DFT-PBEsol gives a (101)-oriented surface of Au1 Ir1 Sn4 (P4/mmm, tetragonal) (15.0 Å film) a density of states within about 0.2 eV of the Fermi level of 0.421 states/eV per atom.
DFT-PBEsol gives a (101) slab of Al1 Pd4 Sc5 (about 10 Å thick ({510} on the underlying cubic axes), with Ni for the outermost Pd) a density of states within about 0.2 eV of the Fermi level of 0.861 states/eV per atom.
DFT-PBEsol predicts that a (100)-oriented surface of As1 Cu1 Ge1 Zr1 (P4/nmm, tetragonal) (9.2 Å film) has a density of states within about 0.2 eV of the Fermi level of 0.442 states/eV per atom.
DFT-r2SCAN gives a (10-10)-oriented surface of Au2 Cu1 Sr1 (R-3m, rhombohedral) (5.1 Å film) (remark: doubtful) a density of states within about 0.2 eV of the Fermi level of 0.362 states/eV per atom.
DFT-r2SCAN predicts that a (11-20)-oriented surface of Mg1 Ni4 P2 (R-3m, rhombohedral) (7.5 Å film) has a density of states within about 0.2 eV of the Fermi level of 0.688 states/eV per atom.
DFT-r2SCAN predicts that a (001)-oriented surface of Ag1 Mg6 Pt5 (P2/m, monoclinic) (6.8 Å film) (remark: doubtful) has a density of states within about 0.2 eV of the Fermi level of 0.294 states/eV per atom.
DFT-PBEsol gives a (100)-oriented surface of Ba5 Sr4 (I4/mmm, tetragonal) (7.2 Å film) a density of states within about 0.2 eV of the Fermi level of 1.617 states/eV per atom.
PBEsol+SOC predicts that a (0001)-oriented surface of Cu1 Pd3 (P6_3/mmc, hexagonal) (11.1 Å film) has a density of states within about 0.2 eV of the Fermi level of 1.261 states/eV per atom.
DFT-HSE06 gives a (110)-oriented surface of Nb5 W3 (P4/mmm, tetragonal) (9.1 Å film) a density of states within about 0.2 eV of the Fermi level of 0.758 states/eV per atom.
DFT-HSE06 predicts that a (101) slab of Al1 Rh5 (about 11 Å thick ({331} on the underlying cubic axes), with Co for the outermost Rh) has a density of states within about 0.2 eV of the Fermi level of 0.539 states/eV per atom, a spin polarisation near the Fermi level of -5.45 % and a largest spin moment on one atom of 2.412 μB.
DFT-PBEsol predicts that a (101)-oriented surface of Al2 Cu1 Ni3 (P4/mmm, tetragonal) (8.2 Å film) has a density of states within about 0.2 eV of the Fermi level of 0.556 states/eV per atom.
DFT-PBEsol gives Ba2 La1 O6 Rh1 (Fm-3m, cubic) a density of states within about 0.2 eV of the Fermi level of 0.385 states/eV per atom, a spin polarisation near the Fermi level of -84.93 %, a shear modulus (Hill average) of 45.01 GPa, a Young's modulus (Hill average) of 121.6 GPa, an elastic constant C11 of 273.2 GPa and an elastic constant C12 of 66.75 GPa.
DFT-r2SCAN gives a (001)-oriented surface of Mo13 W2 (P-1, triclinic) (12.8 Å film) (remark: doubtful: a label or description may not fit the structure that was computed) a density of states within about 0.2 eV of the Fermi level of 0.661 states/eV per atom.
HSE12s predicts that the (100) surface of PdAu4Ag3 (I4/mmm) (8.1 Å film) has a density of states within about 0.2 eV of the Fermi level of 0.224 states/eV per atom.
DFT-HSE06 predicts that the (11-20) surface of SrCu3 (P63/mmc) (10.4 Å film) (remark: doubtful) has a density of states within about 0.2 eV of the Fermi level of 0.449 states/eV per atom.
DFT-r2SCAN predicts that the (001) surface of Au5In2 (C2/c) (15.0 Å film) has a density of states within about 0.2 eV of the Fermi level of 0.315 states/eV per atom.